Task: estimate the PET-OMAD-S (machine-learned potential) result for CuZnIn2 in #194.
Answer: elastic constant C44 1.57 GPa and isotropic Poisson ratio (VRH) 0.442

Q: What does PET-OMAD-S (machine-learned potential) give for BaPb2Te3 in #164?
A: The elastic constant C44 is 34.84 GPa, the isotropic Poisson ratio (VRH) is 0.275, the longitudinal wave speed c_L in a polycrystal is 2.972 km s⁻¹, the aggregate shear-wave velocity V_S is 1.654 km s⁻¹ and the Debye temperature from elastic constants is 165.7 K.

Task: estimate the MACE-MPA-0 (machine-learned potential) result for Ti4TaMo3Al2 in #99.
Answer: elastic constant C44 38.53 GPa, isotropic Poisson ratio (VRH) 0.341, longitudinal wave speed c_L in a polycrystal 5.432 km s⁻¹, aggregate shear-wave velocity V_S 2.667 km s⁻¹ and Debye temperature from elastic constants 351.1 K

Task: estimate the PET-OMAD-S (machine-learned potential) result for ScAg2Sb in #123.
Answer: elastic constant C44 33.82 GPa, isotropic Poisson ratio (VRH) 0.306, longitudinal wave speed c_L in a polycrystal 4.040 km s⁻¹, aggregate shear-wave velocity V_S 2.135 km s⁻¹ and Debye temperature from elastic constants 264.3 K

Q: What does MACE-MPA-0 (machine-learned potential) give for HfTaNbRu3 in P4mm?
A: The elastic constant C44 is 34.21 GPa, the isotropic Poisson ratio (VRH) is 0.386, the longitudinal wave speed c_L in a polycrystal is 4.322 km s⁻¹, the aggregate shear-wave velocity V_S is 1.861 km s⁻¹ and the Debye temperature from elastic constants is 246.3 K.

Task: estimate the MACE-MPA-0 (machine-learned potential) result for Sn2GeSi7 in R3m.
Answer: elastic constant C44 29.79 GPa, isotropic Poisson ratio (VRH) 0.305, Vickers hardness H_V from an empirical formula 5.085 GPa, longitudinal wave speed c_L in a polycrystal 5.792 km s⁻¹, aggregate shear-wave velocity V_S 3.069 km s⁻¹ and Debye temperature from elastic constants 356.4 K

Task: estimate the GGA-PBEsol result for TiMo2Mn in #216.
Answer: elastic constant C44 79.20 GPa, isotropic Poisson ratio (VRH) 0.317, longitudinal wave speed c_L in a polycrystal 6.517 km s⁻¹, aggregate shear-wave velocity V_S 3.376 km s⁻¹ and Debye temperature from elastic constants 466.7 K

Q: What does SevenNet-l3i5 (machine-learned potential) give for GaAl4N5 in #82?
A: The elastic constant C44 is 162.9 GPa, the maximum phonon frequency at Γ (simulation cell) is 718.2 cm-1, the isotropic Poisson ratio (VRH) is 0.263, the Vickers hardness H_V from an empirical formula is 16.40 GPa, the longitudinal wave speed c_L in a polycrystal is 9.432 km s⁻¹ and the aggregate shear-wave velocity V_S is 5.350 km s⁻¹.

Task: estimate the PET-OMAD-S (machine-learned potential) result for SrMgCu2Ga2 in P-3m1.
Answer: elastic constant C44 27.58 GPa, isotropic Poisson ratio (VRH) 0.245, longitudinal wave speed c_L in a polycrystal 4.320 km s⁻¹, aggregate shear-wave velocity V_S 2.511 km s⁻¹ and Debye temperature from elastic constants 310.1 K

Task: estimate the HSE result for ZrNi3Si2 in P6/mmm (remark: doubtful).
Answer: elastic constant C44 110.0 GPa, isotropic Poisson ratio (VRH) 0.239, longitudinal wave speed c_L in a polycrystal 7.136 km s⁻¹, aggregate shear-wave velocity V_S 4.181 km s⁻¹ and Debye temperature from elastic constants 588.4 K

Task: estimate the HSE result for Ni3Rh in #221.
Answer: elastic constant C44 179.6 GPa, largest single-site spin moment (m_max) 1.117 μB, isotropic Poisson ratio (VRH) 0.280, longitudinal wave speed c_L in a polycrystal 5.543 km s⁻¹, aggregate shear-wave velocity V_S 3.066 km s⁻¹ and Debye temperature from elastic constants 445.1 K

Task: estimate the PET-MAD-S 1.6 (machine-learned potential) result for NaAgCdGeSe4 in I-4.
Answer: elastic constant C44 11.69 GPa, maximum phonon frequency at Γ (simulation cell) 264.7 cm-1, isotropic Poisson ratio (VRH) 0.388, longitudinal wave speed c_L in a polycrystal 3.193 km s⁻¹, aggregate shear-wave velocity V_S 1.366 km s⁻¹ and Debye temperature from elastic constants 152.6 K

Task: estimate the PET-MAD-S 1.6 (machine-learned potential) result for Ti5GaAl4 in P4/mmm.
Answer: elastic constant C44 106.8 GPa, isotropic Poisson ratio (VRH) 0.245, longitudinal wave speed c_L in a polycrystal 6.889 km s⁻¹, aggregate shear-wave velocity V_S 4.006 km s⁻¹ and Debye temperature from elastic constants 525.4 K

Q: What does HSE give for ZrPdAuSn in #216?
A: The elastic constant C44 is 57.81 GPa and the isotropic Poisson ratio (VRH) is 0.435.

Task: estimate the PET-OMat-S (machine-learned potential) result for NiAuAl2 in #160.
Answer: elastic constant C44 47.39 GPa, isotropic Poisson ratio (VRH) 0.392, longitudinal wave speed c_L in a polycrystal 4.274 km s⁻¹, aggregate shear-wave velocity V_S 1.799 km s⁻¹ and Debye temperature from elastic constants 244.8 K

Q: What does GGA-PBEsol give for MgHg4Se5 in #82?
A: The elastic constant C44 is 21.28 GPa, the isotropic Poisson ratio (VRH) is 0.372, the longitudinal wave speed c_L in a polycrystal is 3.100 km s⁻¹, the aggregate shear-wave velocity V_S is 1.401 km s⁻¹ and the Debye temperature from elastic constants is 154.4 K.

Task: estimate the PET-OMat-S (machine-learned potential) result for Y3Au2In in P4/mmm.
Answer: elastic constant C44 34.91 GPa, isotropic Poisson ratio (VRH) 0.310, longitudinal wave speed c_L in a polycrystal 3.576 km s⁻¹, aggregate shear-wave velocity V_S 1.875 km s⁻¹ and Debye temperature from elastic constants 214.9 K

Q: What does MACE-MPA-0 (machine-learned potential) give for V2Ta3 in #166?
A: The elastic constant C44 is 49.04 GPa, the isotropic Poisson ratio (VRH) is 0.391, the longitudinal wave speed c_L in a polycrystal is 4.247 km s⁻¹, the aggregate shear-wave velocity V_S is 1.795 km s⁻¹ and the Debye temperature from elastic constants is 238.1 K.

Task: estimate the PET-OMat-S (machine-learned potential) result for CaGa2Te4 in #111.
Answer: elastic constant C44 0.39 GPa and isotropic Poisson ratio (VRH) 0.427

Q: What does PET-OMAD-S (machine-learned potential) give for In4AsSb3 in #115?
A: The elastic constant C44 is 27.80 GPa, the isotropic Poisson ratio (VRH) is 0.297, the Vickers hardness H_V from an empirical formula is 3.071 GPa, the longitudinal wave speed c_L in a polycrystal is 3.526 km s⁻¹, the aggregate shear-wave velocity V_S is 1.894 km s⁻¹ and the Debye temperature from elastic constants is 196.4 K.

Q: What does DFT-LDA give for AgBiSTe in #160?
A: The elastic constant C44 is 27.01 GPa, the isotropic Poisson ratio (VRH) is 0.341, the longitudinal wave speed c_L in a polycrystal is 3.592 km s⁻¹, the aggregate shear-wave velocity V_S is 1.762 km s⁻¹ and the Debye temperature from elastic constants is 203.8 K.

Task: estimate the HSE result for WIrGe in #216.
Answer: elastic constant C44 74.84 GPa, isotropic Poisson ratio (VRH) 0.381, longitudinal wave speed c_L in a polycrystal 4.728 km s⁻¹, aggregate shear-wave velocity V_S 2.072 km s⁻¹ and Debye temperature from elastic constants 270.5 K

Task: estimate the EAM (force field) result for WTa2Pt in P4/mmm (remark: doubtful: it relaxed to a cell whose proportions differ from the given one's by over 8%).
Answer: elastic constant C44 91.39 GPa, isotropic Poisson ratio (VRH) 0.347, longitudinal wave speed c_L in a polycrystal 4.095 km s⁻¹, aggregate shear-wave velocity V_S 1.983 km s⁻¹ and Debye temperature from elastic constants 257.3 K

Q: What does PET-OMat-S+D3(BJ) (machine-learned potential) give for Zn2SiO4 in I-42m?
A: The elastic constant C44 is 50.41 GPa, the isotropic Poisson ratio (VRH) is 0.353, the longitudinal wave speed c_L in a polycrystal is 5.889 km s⁻¹, the aggregate shear-wave velocity V_S is 2.808 km s⁻¹ and the Debye temperature from elastic constants is 404.9 K.
In experiments on Zn2SiO4 (willemite, R-3), the Debye temperature is 815 K (298 K, calorimetric, effective value from heat capacity at room temperature).

Task: estimate the MACE-MPA-0 (machine-learned potential) result for Ti6InSn in #187.
Answer: elastic constant C44 28.65 GPa, isotropic Poisson ratio (VRH) 0.431, longitudinal wave speed c_L in a polycrystal 4.793 km s⁻¹, aggregate shear-wave velocity V_S 1.669 km s⁻¹ and Debye temperature from elastic constants 215.4 K

Q: What does PET-OMat-S (machine-learned potential) give for MnCr7 in #139?
A: The elastic constant C44 is 96.26 GPa, the isotropic Poisson ratio (VRH) is 0.241, the longitudinal wave speed c_L in a polycrystal is 6.687 km s⁻¹, the aggregate shear-wave velocity V_S is 3.904 km s⁻¹ and the Debye temperature from elastic constants is 571.0 K.

Q: What does PET-OMAD-S (machine-learned potential) give for AgGa3As2Te2 in #115?
A: The elastic constant C44 is 27.40 GPa, the isotropic Poisson ratio (VRH) is 0.314, the longitudinal wave speed c_L in a polycrystal is 3.836 km s⁻¹, the aggregate shear-wave velocity V_S is 1.996 km s⁻¹ and the Debye temperature from elastic constants is 223.9 K.

Q: What does MACE-MPA-0 (machine-learned potential) give for VCuAl in #129?
A: The elastic constant C44 is 90.13 GPa, the isotropic Poisson ratio (VRH) is 0.312, the longitudinal wave speed c_L in a polycrystal is 6.112 km s⁻¹, the aggregate shear-wave velocity V_S is 3.195 km s⁻¹ and the Debye temperature from elastic constants is 447.2 K.

Task: estimate the PET-OMat-S (machine-learned potential) result for Ni2Au in I4/mmm.
Answer: elastic constant C44 93.55 GPa, isotropic Poisson ratio (VRH) 0.374, longitudinal wave speed c_L in a polycrystal 4.205 km s⁻¹, aggregate shear-wave velocity V_S 1.884 km s⁻¹ and Debye temperature from elastic constants 268.0 K

Q: What does PET-MAD-S 1.6 (machine-learned potential) give for SrCaNCl in #186?
A: The elastic constant C44 is 30.92 GPa, the isotropic Poisson ratio (VRH) is 0.229, the longitudinal wave speed c_L in a polycrystal is 5.452 km s⁻¹, the aggregate shear-wave velocity V_S is 3.233 km s⁻¹ and the Debye temperature from elastic constants is 385.8 K.

Q: What does MACE-MPA-0 (machine-learned potential) give for Cd4SnTe5 in #166?
A: The elastic constant C44 is 18.73 GPa, the isotropic Poisson ratio (VRH) is 0.320, the longitudinal wave speed c_L in a polycrystal is 3.142 km s⁻¹, the aggregate shear-wave velocity V_S is 1.616 km s⁻¹ and the Debye temperature from elastic constants is 174.1 K.

Task: estimate the PET-OMAD-S (machine-learned potential) result for burnt lime in #194.
Answer: elastic constant C44 43.25 GPa, isotropic Poisson ratio (VRH) 0.248, longitudinal wave speed c_L in a polycrystal 7.601 km s⁻¹, aggregate shear-wave velocity V_S 4.401 km s⁻¹ and Debye temperature from elastic constants 611.0 K
In experiments on CaO (Fm-3m), the Debye temperature is 673 K (298 K, from elastic constants, sound velocities). In experiments on CaO (lime, Fm-3m), the transverse speed of sound is 4.812 km/s (polycrystal, 298 K, 98% dense, ultrasonic interferometry). In experiments on CaO (rock salt, Fm-3m), the Poisson's ratio is 0.218 (single crystal, 298 K, Hill average from single-crystal constants, ultrasonic pulse) and the longitudinal speed of sound is 8.15 km/s (polycrystal).